Calculated properties

[GGA-PBEsol] Ga3IrZr2 (R-3m): volume = 16 Å³ per atom